| Compound | Symmetry | Method | Result |
|---|---|---|---|
| Sc4Sb3Te | Cmmm | r²SCAN | bulk modulus K 70 GPa |
| ScInSe3 | Cmc21 | DD-r²SCANH with spin-orbit coupling | theoretical bandgap energy 1.5 eV |
| Cu3SbTe4 | I-42m | r²SCAN | net magnetization 0.0 μB/atom |
| CuMnGaS3 | Cm | HSE | theoretical direct band gap 2.06 eV |